First-principles data

Crystal, Case, Method, Remark, Segregation energy from a substitutional site in bulk Ru (negative if bound) (most stable site) [eV]
hcp Ru Σ13 (31-40)[0001] symmetric tilt grain boundary containing Mn, solute coverage of one atom per 0.83 nm², DFT-r2SCAN, this method missed its lab check, -0.53